DFT results

We ran harmonic transition-state theory on r2SCAN+rVV10//rev-vdW-DF2 on the reaction Ru(C2H5)Cp(CO)2* → Ru(C2H5)Cp(CO)* + CO* on Ru(10-15) (remark: the same calculation in rev-vdW-DF2 missed its lab check on barriers) and found that its log10 of the forward rate constant in s⁻¹ at 200 °C is 9.4, its log10 of the forward rate constant in s⁻¹ at 300 °C is 10.0, its log10 of the forward rate constant in s⁻¹ at 400 °C is 10.4, its log10(k<sub>rev</sub>/s⁻¹) at 300 °C, per site at unit coverages is -7.7 and its base-10 logarithm of the reactive sticking coefficient at 300 °C is 0.0.

When the bond scission of adsorbed Al(CH<sub>3</sub>)F<sub>2</sub> that gives Al(CH<sub>3</sub>)F* and F* on molybdenum (321) is calculated with harmonic transition-state theory on rev-vdW-DF2 (remark: this method missed its lab check on barriers), the log10 of the forward rate constant in s⁻¹ at 200 °C is 10.2, the log10 of the forward rate constant in s⁻¹ at 300 °C is 10.8, the log10 of the forward rate constant in s⁻¹ at 400 °C is 11.1, the log10(k<sub>rev</sub>/s⁻¹) at 300 °C, per site at unit coverages is 8.3 and the base-10 logarithm of the reactive sticking coefficient at 300 °C is 0.0.